{"compound": "CuGaTeS", "space_group": "Cc", "system": "+2% biaxial strain parallel to (001), zero out-of-plane strain", "method": "HSE06", "remark": "doubtful: two programs disagree under PBEsol", "energy relative to the unstrained cell [meV/atom]": 7.082}
{"compound": "CdSnAsSb", "space_group": "Cc", "system": "ε = +2% along [001], all other strain components zero", "method": "optPBE-vdW", "energy relative to the unstrained cell [meV/atom]": 2.533, "uniaxial stress, positive in tension [GPa]": 1.318}
{"compound": "AgCuCdSiTe4", "space_group": "I-4", "system": "+1.6% biaxial strain in the (001) plane", "method": "LDA", "energy relative to the unstrained cell [meV/atom]": 2.455, "mean in-plane stress, positive in tension [GPa]": 0.878}
{"compound": "TiTaCu₅Pt", "space_group": "Pmm2", "system": "-3.6% biaxial strain parallel to (001), zero out-of-plane strain", "method": "r2SCAN", "remark": "doubtful", "energy relative to the unstrained cell [meV/atom]": 45.44}
{"compound": "rhombohedral Sb", "system": "sheared by +4.5% between the [112̄0] and [0001] axes", "method": "optB88-vdW", "energy relative to the unstrained cell [meV/atom]": 5.410, "shear stress [GPa]": 1.170}
{"compound": "CdHg₃S₄", "space_group": "P4̄3m", "system": "+3% equibiaxial strain in (110)", "method": "TM", "energy relative to the unstrained cell [meV/atom]": 9.066, "mean in-plane stress, positive in tension [GPa]": 2.044}
{"compound": "C4H4O2", "space_group": "P21", "system": "+1% biaxial strain in the (001) plane", "method": "r2SCAN+D3(BJ)", "energy relative to the unstrained cell [meV/atom]": 0.094, "mean in-plane stress, positive in tension [GPa]": 0.148}
{"compound": "stannite Cu₂CdSnTe₄", "system": "+2% [110] uniaxial strain", "method": "vdW-DF2", "energy relative to the unstrained cell [meV/atom]": 1.622, "uniaxial stress, positive in tension [GPa]": 0.770}
{"compound": "Ir3CuAl6", "space_group": "P3m1", "system": "-1% biaxial strain in the (0001) plane", "method": "MACE-MPA-0 (machine-learned potential)", "energy relative to the unstrained cell [meV/atom]": 3.070, "mean in-plane stress, positive in tension [GPa]": -3.164}
{"compound": "ZrNiGe", "space_group": "Pnma", "system": "+1% [010] uniaxial strain", "method": "MACE-MPA-0 (machine-learned potential)", "energy relative to the unstrained cell [meV/atom]": 0.571, "uniaxial stress, positive in tension [GPa]": 1.125}
{"compound": "NbMoIr₆", "space_group": "P6̄m2", "system": "+2.4% [11̄00] uniaxial strain", "method": "r2SCAN", "energy relative to the unstrained cell [meV/atom]": 13.15, "uniaxial stress, positive in tension [GPa]": 11.78}
{"compound": "Co₃Ni₄", "space_group": "R3", "system": "sheared by +1.5% between the [11̄00] and [0001] axes", "method": "MEAM (force field)", "energy relative to the unstrained cell [meV/atom]": 0.618, "shear stress [GPa]": 1.203}
{"compound": "YPd₂Al", "space_group": "P6₃/mmc", "system": "+2% equibiaxial strain in (0001)", "method": "r2SCAN-L", "remark": "doubtful", "energy relative to the unstrained cell [meV/atom]": 7.960}
{"compound": "27H-SiC", "system": "-0.5% [112̄0] uniaxial strain", "method": "r2SCAN", "energy relative to the unstrained cell [meV/atom]": 0.406, "uniaxial stress, positive in tension [GPa]": -2.526}
{"compound": "Ti₂V₂C₃", "space_group": "R3m", "system": "+1% equibiaxial strain in (0001)", "method": "GFN1-xTB (tight binding)", "energy relative to the unstrained cell [meV/atom]": 2.762, "mean in-plane stress, positive in tension [GPa]": 3.099}
{"compound": "Ca₃SiO", "space_group": "Imma", "system": "-2% [100] uniaxial strain", "method": "r2SCAN", "energy relative to the unstrained cell [meV/atom]": 3.604, "uniaxial stress, positive in tension [GPa]": -2.675}